## Nb in place of one Mo atom 0.1 Å below the Mo/Si-terminated tetragonal MoSi2(110) surface
r2SCAN+rVV10 on rescaled rev-vdW-DF2 geometries results
remark: the same calculation in rev-vdW-DF2 missed its lab check on pure metals
substitution energy (Nb taken from solid Nb, Mo returned to solid Mo): -0.15 eV
segregation energy (from the like site 4.6 Å deep, negative if this site is favored): -0.39 eV